Simulation summary

| compound | case | method | remark | result |
|---|---|---|---|---|
| titanium(III) nitride (TiN) | - | DFT-PBEsol | - | mean density of states in a window of roughly ±0.2 eV centred on EF 0.406 states/eV per atom; average band velocity magnitude at EF 7.282 10⁵ m/s |
| rhombohedral lanthanum gallium oxide | same cell size and shape as GdGaO₃ | MACE-MPA-0 (machine-learned potential) | without LO-TO splitting | highest optical phonon frequency at Γ 714 1/cm |